PET-OMat-S (machine-learned potential) run on sodium lithium bismuth bromide (NaLi2BiBr6) [R-3] finished: elastic constant C44 = 7.84 GPa, Poisson's ratio (Hill average) = 0.220, longitudinal speed of sound in a polycrystal = 2.528 km/s, transverse speed of sound in a polycrystal = 1.515 km/s, elastic Debye temperature = 159.6 K
PET-MAD-S 1.6+D3(BJ) (machine-learned potential) run on ordered Mg0.25Cd0.25Zn0.5O [P-42m] finished: elastic constant C44 = 52.96 GPa, Poisson's ratio (Hill average) = 0.387, longitudinal speed of sound in a polycrystal = 5.686 km/s, transverse speed of sound in a polycrystal = 2.442 km/s, elastic Debye temperature = 352.6 K